Calculated properties

HBr/α-Al2O3(0001) adsorption system, fluorinated surface with 15.3 bridging fluorine atoms/nm², associative (non-dissociative) adsorption at 0.73 nm⁻²
functional: r²SCAN+rVV10
min. nonbonded d(H···F), H in adsorbate, F in surface: 2.36 Å
largest change in Br–H bond distance upon adsorption: 0.001 Å